compound; space group; case; method; remark; aluminum-27 nuclear quadrupole coupling eQV_zz/h [MHz]; Voronoi spin population of the atom [electrons]
aluminum nitride (AlN); -; Ge-on-Al substitution adjacent to a C-on-N substitution, charge +1, spin 1/2, about Cs symmetry, nucleus: Al with 3 N at 1.87 to 1.91 Å and 1 C at 1.97 Å, 1.97 Å from the atom with the most spin, mean of 2 alike; DD-PBE0 on HSE06 geometries; -; 3.79; 0.013
α-Al2O3; R-3c; Cl on O's site next to Mg on Al's site, charge +1, spin 1/2, about C1 symmetry, nucleus: Al with 6 O at 1.86 to 1.96 Å, 1.96 Å from the atom with the most spin; DD-PBE0 on HSE06 geometries; this charge is never the stable one; 4.20; -0.005